Calculated properties

According to r²SCAN with a full core hole, an O atom (neighbours Ga at 1.81 Å (which has 4 O), Ga at 1.88 Å (5 O), Zn at 1.97 Å (5 O)) in amorphous InGaZnO4 cooled from the melt at 270 K/ps (defect-free, quenched sample 4, 1 eV broadening, energy scale calibrated to ZnO's measured peak) (remark: such values missed their lab check; a learned potential made the glass) has an E_onset (O K-edge, σ = 0.25 Mb) of 532.83 eV, an E_centroid (O K-edge XAS, 528–548 eV) of 538.68 eV, an E_peak (O K-edge XAS, peak 1 of 4) of 534.5 eV, an O K-edge XAS peak position (peak 2 of 4) of 535.9 eV, an energy of the 3rd of 4 absorption maxima at the oxygen K edge of 539.8 eV and an O K-edge XANES peak energy (peak 4 of 4) of 541.7 eV.